Simulation summary

PET-OMAD-S (machine-learned potential) run on Cs6YSc2As3Se3 in P-62m (remark: doubtful: the cell and its end members may not have kept one structure) finished: ΔH_mix relative to Cs2YAsSe (P-6m2) and Cs2ScAsSe (P-6m2) = -1.147 meV/atom
PBE0 run on Cs6Y2ScAs3Se3 in P-62m, no. 189 (remark: doubtful: it includes the strain energy of another functional's geometry) finished: ΔH_mix relative to Cs2YAsSe (P-6m2) and Cs2ScAsSe (P-6m2) = -2.605 meV/atom